hcp lanthanum metal, +1% biaxial strain in the (0001) plane by PET-OMat-S (machine-learned potential) -> E_strain 0.822 meV atom⁻¹, average in-plane normal stress (+ tensile, − compressive) 0.335 GPa
ordered W0.25Mo0.75Te2 (Imm2), +2% biaxial strain in the (010) plane by DFT-LDA -> calculated smallest direct gap 0.836 eV
rutile hafnium(IV) oxide (P4_2/mnm) by GW (G0W0@PBE) -> calculated E_g 5.66 eV; vs expt.: HfO2 (phase not stated): band gap 6.0 eV (gate oxide)
Fe3Ni2Pt (C2/m) by DFT (PBE) -> minimum first-shell distance around Fe 2.508 Å, maximum distance from Fe to its first-shell neighbors 2.681 Å
scandium orthoaluminate (R32), +2% uniaxial strain along [0001] by DFT (PBE) -> calculated smallest direct gap 4.571 eV
Au4InSb (F-43m), at 4 GPa by hybrid DFT (HSE06) -> calculated E_g 0.00 eV
C6Si5Zr (P3m1), on the lattice of TiSi5C6 by GFN1-xTB (tight binding) -> calculated smallest direct gap 1.163 eV
ordered W0.5Mo0.5SeTe (P-6m2) by DFT-LDA (remark: doubtful) -> direction-averaged hole mass m_h (harmonic mean) 0.920 m0